Calculated properties

crystal, symmetry, case, theory, remark, result
SrAuZn, Pnma, -, r²SCAN, -, electric field gradient Vzz at Au 13.0 ×10²¹ V/m²; Au quadrupolar asymmetry parameter ηQ 0.11
CH3CsN2O, P212121, -, r²SCAN+rVV10, -, Cs RMS displacement per axis at 0 K 0.050 Å; C RMS displacement per axis at 0 K 0.061 Å; O RMS displacement per axis at 0 K 0.075 Å; N RMS displacement per axis at 0 K 0.077 Å; H RMS displacement per axis at 0 K 0.133 Å
ZrN(100) contact to PbI2 monolayer, -, -, r²SCAN+rVV10 with HSE06 band edges, "the sheet didn't stay whole; this method failed a lab check: a barrier's change between two contacts, against spectra", n-SBH 1.189 eV
La3Zn2Si2, C2/m, -, r²SCAN, -, E_above_hull 45 meV per atom
RuIr, P-6m2, -, r²SCAN, -, electric field gradient Vzz at Ir -1.25 ×10²¹ V/m²; Ir quadrupolar asymmetry parameter ηQ 0.00; absolute value of the nuclear quadrupole coupling constant of iridium 24.7 MHz; highest pure quadrupole resonance frequency of iridium 12.3 MHz
MgCN2, P63/mmc, Va_{Mg}, HSE, further charges may be stable, acceptor level (0/-) above Ev 0.49 eV; acceptor level (0/-) below Ec 4.48 eV
Sc2RhIrIn4, Amm2, 193Ir Mössbauer spectrum, r²SCAN, -, quadrupole splitting (QS) at the Ir site 2.16 mm/s; electric field gradient Vzz at Ir 12.2 ×10²¹ V/m²; Ir quadrupolar asymmetry parameter ηQ 0.97
La3Au3Sb4, I-43d, -, r²SCAN+rVV10, -, electric field gradient Vzz at Au -2.65 ×10²¹ V/m²; Au quadrupolar asymmetry parameter ηQ 0.00
V7Ni6, R-3m, -, r²SCAN, -, TCW 109 K
Ba2Fe2Si2C, C2/m, -, r²SCAN + SOC, -, magnetocrystalline anisotropy coefficient 0.16 MJ/m³; MCA energy 0.075 meV per magnetic atom
Ca3Ni6Si2, Im-3m, -, r²SCAN, -, E_above_hull 36 meV per atom; cohesive energy (E_coh) 4.35 eV/atom; N(EF) 0.47 per eV per atom; γ_bare 12.1 mJ/(mol K²)
rhombohedral LaAlO3, R-3c, N_{O}, HSE, -, transition level (4+/3+) above Ev 0.50 eV; transition level (4+/3+) below Ec 4.97 eV; transition level (3+/0) above Ev 1.33 eV; transition level (3+/0) below Ec 4.13 eV; acceptor level (0/-) below Ec 3.52 eV
I41md NbP(001)/Cmce Bi2TeO6(010) interface, -, -, r²SCAN+rVV10, this method failed a lab check: work of separation, work of separation per unit area 2.04 J m-2
a-Sr0.7Hf0.3O1.3/GaN stack, -, -, r²SCAN with hybrid band edges, a learned potential made the glass; this method missed its lab check, VBO (hole barrier) 0.265 eV
Ca5Si2Bi, I4/mcm, -, r²SCAN, -, formation energy per atom -0.76 eV/atom
Si(111)–LaPd5 interface, -, -, r²SCAN, -, γ_int -1.34 J m-2
SnP2Se3S3, R3, -, r²SCAN+rVV10, -, Sn RMS displacement per axis at 0 K 0.040 Å; P RMS displacement per axis at 0 K 0.047 Å; Se RMS displacement per axis at 0 K 0.047 Å; S RMS displacement per axis at 0 K 0.057 Å
KNaGdTaO5, P4/nmm, -, r²SCAN + SOC, -, magnetocrystalline anisotropy coefficient -0.22 MJ/m³; MCA energy -0.18 meV per magnetic atom
CrFeAlB2, Amm2, -, r²SCAN + SOC, -, local orbital moment on Fe for spin quantisation along the c axis 0.015 μ_B; Fe orbital magnetic moment (spin quantization axis along b) 0.024 μ_B
Pd2PtAu2, C2/m, -, r²SCAN, -, electric field gradient Vzz at Au -5.23 ×10²¹ V/m²; Au quadrupolar asymmetry parameter ηQ 0.26; absolute value of the nuclear quadrupole coupling constant of gold 69.2 MHz; highest pure quadrupole resonance frequency of gold 35.0 MHz
K2Fe2Cl7, C2/m, -, r²SCAN+U+rVV10 shifted to the HSE06 gap, -, RI at 589 nm 1.15
Ca2ScIrO6, C2/m, -, r²SCAN, -, electric field gradient Vzz at Ir 9.18 ×10²¹ V/m²; Ir quadrupolar asymmetry parameter ηQ 0.12; absolute value of the nuclear quadrupole coupling constant of iridium 181 MHz; highest pure quadrupole resonance frequency of iridium 90.8 MHz
Ba2Ti4O9F2, C2/m, "Al_{Ti}, site 4i at 0.17 0 0.23, in the growth that favours it most", r²SCAN with HSE06 band edges, further charges may be stable, midgap formation energy 0.98 eV
MnInGaO4, Imma, -, r²SCAN+U, -, Mn RMS displacement per axis at 0 K 0.043 Å; In RMS displacement per axis at 0 K 0.033 Å; Ga RMS displacement per axis at 0 K 0.036 Å; O RMS displacement per axis at 0 K 0.054 Å
Mg4ZrN4, P-1, "O on N's site, site 2i at 0.35 0.34 0.49, in the growth that favours it most", r²SCAN with HSE06 band edges, further charges may be stable, "formation energy (charge 0, Fermi level at VBM) 0.60 eV"
Sr(ClO4)2·4H2O, P-1, mobile holes (h⁺), HSE06 + SOC, "The holes are so heavy that they may hop rather than move in bands, which the calculation assumes", max. power factor/τ (T = 300 K) 4.3 ×10¹⁰ W/(m K² s); max. power factor/τ (T = 600 K) 4.3 ×10¹⁰ W/(m K² s); max. power factor/τ (T = 900 K) 4.1 ×10¹⁰ W/(m K² s)
BiMnIn2S6, P21/m, -, r²SCAN+rVV10, -, root-mean-square displacement of indium atoms along a at 298 K 0.120 Å; r.m.s. amplitude of vibration of indium parallel to the b axis at 298 K 0.098 Å; square root of the c-axis mean-square displacement (MSD) of In at 298 K 0.111 Å; root-mean-square displacement of sulfur atoms along a at 298 K 0.124 Å; r.m.s. amplitude of vibration of sulfur parallel to the b axis at 298 K 0.106 Å; square root of the c-axis mean-square displacement (MSD) of S at 298 K 0.112 Å
cubic TiS2, Fd-3m, holes, HSE06 + SOC, -, Seebeck coefficient at room temperature and a carrier concentration of 1e+18 cm⁻³ 386 μV/K; Seebeck coefficient at room temperature and a carrier concentration of 1e+19 cm⁻³ 229 μV/K; Seebeck coefficient at room temperature and a carrier concentration of 1e+20 cm⁻³ 100 μV/K; Seebeck coefficient at room temperature and a carrier concentration of 1e+21 cm⁻³ 44 μV/K
EuGdAuTe3, P21/m, -, r²SCAN+U, -, TCW -19 K
MgInGaSe4, I-4, -, r²SCAN+rVV10 and r²SCAN, -, polaron mass for holes 1.1 m₀
Fr2LiAmCl6, Fm-3m, -, r²SCAN+rVV10, -, volume magnetization μ0M 0.24 T
Fe2O(CO3)2, C2/c, -, r²SCAN + SOC, -, Fe orbital magnetic moment (spin quantization axis along b) 0.017 μ_B; m_orb(Fe) for M ∥ [1 0 −0.02] 0.017 μ_B